formula & system & method & remark & result \\
\hline
the reaction Ti(N(CH3)2)2Cl2* + H* → Ti(N(CH3)2)2Cl* + HCl* on Si-terminated C54-TiSi2(111) & - & harmonic transition-state theory on rev-vdW-DF2 & this method missed its lab check on barriers & log10(kf/s⁻¹) at 200 °C, per site at unit coverages -6.1; log10(kf/s⁻¹) at 300 °C, per site at unit coverages -2.6; log10(kf/s⁻¹) at 400 °C, per site at unit coverages -0.2; base-10 logarithm of the per-site reverse rate constant in s⁻¹ at 300 °C and unit coverages 8.2 \\
reaction Al(hfac)* → Al* + hfac* on Ru(0001) & hfac: hexafluoroacetylacetonate & harmonic transition-state theory on r²SCAN+rVV10//rev-vdW-DF2 & the same calculation in rev-vdW-DF2 missed its lab check on barriers & 200 °C forward rate constant, log10(k/s⁻¹) -3.3; 300 °C forward rate constant, log10(k/s⁻¹) -0.4; 400 °C forward rate constant, log10(k/s⁻¹) 1.7; base-10 logarithm of the per-site reverse rate constant in s⁻¹ at 300 °C and unit coverages 9.0 \\